Computed values

Y-substituted Pbca ZrO2 (antipolar orthorhombic), Y/(all cations) = 6.25%, compensating O vacancy site fraction = 1.56%, epitaxially strained to the (111) plane of the polar phase at 0% biaxial strain, in its own lowest-energy orientation, single Zr30Y2O63 SQS | r2SCAN+rVV10 (remark: not checked against measurements) | energy relative to the polar Pca21 film -8.7 meV per formula unit
low quartz (silica), Si-site As | DD-RSH-CAM (remark: the host's gap may be too wide; this method missed its lab check) | transition level above valence band (+1/-1) 6.68 eV | transition level below conduction band (+1/-1) 4.24 eV
pristine Co(0001), ordered monolayer of the amine C18H39N (R-NH2 → RNH2*, R = octadecyl), packing density 5.44 molecules/nm², 2 per supercell | optB88-vdW on rev-vdW-DF2 geometries (remark: this kind of calculation missed its lab check; such changes were mostly too negative; noisy by about 0.05 eV) | change in work function on coating -3.19 eV
clean (110) surface of Al0.5Ga0.5As, reaction AsH3(g) → AsH2* + H* (dissociative adsorption; AsH2 goes to the Ga atom and H to the As atom) at two bonded surface atoms (bare Ga and bare As), cell cross-section 1.36 nm² parallel to the surface | r2SCAN+rVV10 (remark: one random arrangement of the alloy) | As-Ga distance at the transition state (a bond that the reaction forms) 2.47 Å | H-As distance at the transition state (a bond that the reaction forms) 1.77 Å | As-H distance at the transition state (a bond that the reaction breaks) 1.87 Å | lower bound on the transition state's imaginary frequency 826 cm-1
aluminum nitride, Al-site In, charge-neutral | HSE06 | distance from In to N (the 3 nearest N) 2.08 Å | stretching force constant between In and N (the 3 nearest N) 11.3 eV/Å² | distance from In to N (the 4th nearest N) 2.11 Å | stretching force constant between In and N (the 4th nearest N) 9.4 eV/Å²
bixbyite In2O3 (Ia-3), Pd on In's site, S6-symmetric In site, charge +1, no free-carrier scattering | r2SCAN + T-matrix and Boltzmann transport (remark: this method missed its lab check on dopants that give free carriers; the defect's scattering is probably a little low) | lattice thermal conductivity at 300 K (1e17 defects/cm³) 13.4 W/(m K) | lattice thermal conductivity at 300 K (1e18 defects/cm³) 13.4 W/(m K) | lattice thermal conductivity at 300 K (1e19 defects/cm³) 13.4 W/(m K) | lattice thermal conductivity at 300 K (1e20 defects/cm³) 12.8 W/(m K) | lattice thermal conductivity at 300 K (1e21 defects/cm³) 9.76 W/(m K)
the reaction SiHN(CH3)2* → N(CH3)2* + SiH* on Si-terminated ZrSi2(021) (axes c < a < b) | r2SCAN+rVV10//rev-vdW-DF2 (remark: not checked against measurements) | reaction energy (each species adsorbed separately) -0.89 eV
HCOOH(a) → COOH(a) + H(a) on the Cu(111) facet | harmonic transition-state theory on optB88-vdW//rev-vdW-DF2 (remark: the same calculation in rev-vdW-DF2 missed its lab check on barriers) | log10 of the forward rate constant in s⁻¹ (200 °C) 0.7 | log10 of the forward rate constant in s⁻¹ (300 °C) 2.7 | log10 of the forward rate constant in s⁻¹ (400 °C) 4.2 | log10 of the backward rate constant in s⁻¹ (300 °C, per site at unit coverages) 6.4 | log10 of the reaction probability per collision from the gas (300 °C) -9.4
1H-WSe2 monolayer, free-standing, with one top-side Se point vacancy and one Cu atom, at the first-order saddle point of the penetration path | r2SCAN+rVV10 (remark: the path crosses beside the opening) | deformation energy of the sheet 2.65 eV
NiAl3 (Pnma), random substitution of nickel by aluminum, 25% of Ni sites, equivalent to 6.2 per 100 total lattice sites | PBEsol (remark: many defects may have changed form on relaxing; a cell changed shape, which a film might not allow) | density 3.60 g/cm³ | volume change from the perfect crystal with as many sites (uncertain by 0.5 points or more) 5.6 %
hydroxylated monoclinic HfO2(-111), with 2.3 terminal OH and 2.3 bridging OH per nm², C atom (bonded to 3 H and C) of intact adsorbed EtCOOH, coverage 0.76 per nm² | r2SCAN on r2SCAN+rVV10 geometries (remark: at best metastable, as a reacted form is lower) | Bader charge of C (ground state) 0.03 e | Bader charge of C (with the core hole, counting its charge) -1.08 e | adsorbate's gain of Bader electrons with the core hole (which overstates the charge transfer) 0.09
reaction Cu(acac)2(g) + 28/9 Al(CH3)3(g) → CuAl2(s) + 10/9 Al(acac)(CH3)2(g) + 8/9 CH2CCHCCH(g) + 16/9 CO(g) + 4/3 H2(g) + 16/3 CH4(g), acac: acetylacetonate | r2SCAN+rVV10//rev-vdW-DF2 (remark: this method missed its lab check, putting depositions too far uphill) | electronic reaction energy 0.29 eV | reaction free energy with each gas at 1 bar (200 °C) -3.60 eV | reaction free energy with each gas at 1 bar (300 °C) -4.31 eV | reaction free energy with each gas at 1 bar (400 °C) -5.01 eV
low-density a-InGaZnO4 (ρ = 5.53 g/cm³), In atom (bonded to 5 O at 2.03 to 2.29 Å), sample 4, generated by quenching, no defect introduced | HSE06 on r2SCAN geometries (remark: such values missed their lab check, which had only other elements; a learned potential made the glass) | quadrupole coupling C_Q of ¹¹⁵In -227 MHz
surface reaction H2(ad) → 2 H(ad) on Rh(111) with coadsorbed CH2CHCH2 (3.0 nm⁻²), 1.01 nm² of surface per periodic cell | rev-vdW-DF2 (remark: this method missed its lab check on clean surfaces' barriers) | reverse activation barrier from the separately adsorbed products 0.70 eV | energy of the transition state relative to the gas-phase reactant -0.30 eV | energy of the transition state less that on the clean surface, both relative to the gas 0.14 eV
pair of neutral H and Ta atoms in vacuum, ΔE = E_pair − ΣE_atom, lowest electronic state identified | scalar-relativistic Hartree-Fock (remark: not checked against measurements; lacks spin-orbit coupling, which matters here) | interaction energy (1 Å apart) 9.938 eV | interaction energy (1.1 Å apart) 5.639 eV | interaction energy (1.2 Å apart) 2.744 eV | interaction energy (1.3 Å apart) 0.794 eV | interaction energy (1.4 Å apart) -0.498 eV
gaseous CH2CN⁻, singlet, anion of: cyanomethyl radical | ωB97X-D3(BJ) | Hirshfeld charge on the CH2 group -0.44 e | Hirshfeld charge on the C atom that bears no H -0.08 e | Hirshfeld charge on the N atom -0.48 e